Computed values

With DFT (PBE), we obtain for N substituting for O (2-fold site) in kalsilite (KAlSiO4) in P63 (12.5% N) a net spin magnetic moment per cell of 1 μ_B and a maximum local spin moment of 0.782 μ_B.
Calculations on V(Sr)⁰ in orthorhombic perovskite SrHfO₃ in Pnma, #62 (40-site supercell) with r2SCAN meta-GGA yield a net spin magnetic moment per cell of 2 μ_B and a maximum local spin moment of 0.186 μ_B.
With DFT (PBEsol), we obtain for Al(Ge) (next to 2 S and 1 Se) in a sheet of ordered GeS₀.₅Se₀.₅ (Al doping level: 25%) (remark: doubtful: the moment doesn't fit the electron count, so bands are partly filled on this k-mesh) a net spin magnetic moment per cell of 0.875 μ_B and a maximum local spin moment of 0.184 μ_B.
Calculations on N(O) (site 3 of 3) in alpha-CdSO₄ in Pmn2₁, #31 (on 1 of 16 sublattice sites) with PBE+D3 yield a net spin magnetic moment per cell of 1 μ_B and a maximum local spin moment of 0.525 μ_B.
Calculations on P(Cl)⁰ in Ba₂PCl in R3̄m, #166 (28-site supercell) with DFT (PBEsol) yield a net spin magnetic moment per cell of 1.999 μ_B and a maximum local spin moment of 0.245 μ_B.
With rev-vdW-DF2, we obtain for Ga(Ge) (next to 1 S and 2 Se) in SnGe₃SSe₃ in Pm, #6 (on 1 of 12 sublattice sites) a net spin magnetic moment per cell of 0.997 μ_B and a maximum local spin moment of 0.233 μ_B.
With PW91, we obtain for v(Co)⁰ in VCoSi in F4̄3m, #216 (24-site supercell) (remark: doubtful) a net spin magnetic moment per cell of 0.314 μ_B and a maximum local spin moment of 0.073 μ_B.
Calculations on V(Cd)⁰ in hexagonal CdSe (36-site supercell) with r2SCAN meta-GGA (remark: doubtful: the moment doesn't fit the electron count, so bands are partly filled on this k-mesh) yield a net spin magnetic moment per cell of 1.248 μ_B and a maximum local spin moment of 0.163 μ_B.
Calculations on V(Cd)⁰ (site 3 of 6) in Cd₆S₅Te in P3m1, #156 (36-site supercell) with DFT (PBE) (remark: doubtful: the moment doesn't fit the electron count, so bands are partly filled on this k-mesh) yield a net spin magnetic moment per cell of 1.006 μ_B and a maximum local spin moment of 0.129 μ_B.
Calculations on V(Sc)⁰ (site 1 of 2) in C-type Sc₂O₃ (40-site supercell) with DFT (PBEsol) yield a net spin magnetic moment per cell of 3 μ_B and a maximum local spin moment of 0.425 μ_B.
Calculations on C(N) (next to 1 Si) in ZnSiN₂ in R3m, #160 (ε_biaxial = -1.2%, strain plane (0001) in the ordered-cell basis, doping level 1/14) with DFT (PBEsol) yield a net spin magnetic moment per cell of 0.908 μ_B and a maximum local spin moment of 0.181 μ_B.
Calculations on As substituting for S in MgIn2S4 in I41/amd (1 in 16) with DFT (PBE) (remark: doubtful) yield a net spin magnetic moment per cell of 0.330 μ_B and a maximum local spin moment of 0.181 μ_B.